Simulation summary

monoclinic Na2MgSnTe4 (space group C2) was studied in r²SCAN+rVV10, where its net moment equals 0.00 μB per atom.
Within r2SCAN meta-GGA, Tl2MgCl4 (space group I4/mmm) is found to have a net moment of 0.00 μB per atom.